Computed values

Formula & Symmetry & System & Theory & Remark & Result \\
\hline
Sc$_{4}$CoAg$_{3}$ & P4/mmm & +2.4% uniaxial strain along [001] & r2SCAN & - & net moment 0.07 μB per atom \\
TiIrSi & P$\bar{6}$2m & - & PBEsol+DMFT & - & largest lasting moment of a d shell in the paramagnet 0.124 μB; largest instantaneous moment of a d shell 1.591 μB; mass enhancement of the quasiparticles 1.128 \\
AgMnInTe3 & Cm & spins up-up-down & PBEsol & - & mean distance to the nearest neighbour 2.695 Å \\
Pb5Se2I6 & C2/m & - & LDA & doubtful & hole mass (harmonic mean over directions) 1.495 m_e \\